DFT results

transition-state theory on r²SCAN+rVV10 (no better than guessing on published processes) predicts that the initial uptake of bis(ethylcyclopentadienyl)ruthenium with no inhibitor on θ-TaN(0001), with a full layer of NH in the places of the next N versus methylated amorphous SiO2 (a model of SiOCH), with 2.8 Si-CH3 and 1.4 OH per nm² (precursor partial pressure 10 Pa) (remark: this method missed its lab check on sticking probabilities; first steps on ideal surfaces, not a film's selectivity; one patch of a glass that a learned potential made; the limits are for a further step that takes 1 s or no time; the slab may have a lower form; this approach missed its lab check on selectivity; uptake on SiOCH may be too high) has a lower limit of log10 of the uptake rate on NH-covered TaN over that on SiOCH (150 °C) of -13.5 and a upper limit of log10 of the uptake rate on NH-covered TaN over that on SiOCH (150 °C) of -9.5.